DFT results

1. MgPdSn2 in Cmcm: r²SCAN mean Bader charge on magnesium atoms 1.53 e, mean Bader charge on palladium atoms -1.34 e, mean Bader charge on tin atoms -0.10 e
2. SrSb2F10 in Cc: r²SCAN+rVV10 mean Bader charge on strontium atoms 1.77 e, mean Bader charge on antimony atoms 2.84 e, mean Bader charge on fluorine atoms -0.74 e
3. La6RuAu2O in P21/c: r²SCAN mean Bader charge on lanthanum atoms 1.19 e, mean Bader charge on ruthenium atoms -1.77 e, mean Bader charge on gold atoms -1.96 e, mean Bader charge on oxygen atoms -1.47 e
4. monoclinic Ag2Mo2O7 in P2_1/c: r²SCAN mean Bader charge on silver atoms 0.81 e, mean Bader charge on molybdenum atoms 2.75 e, mean Bader charge on oxygen atoms -1.02 e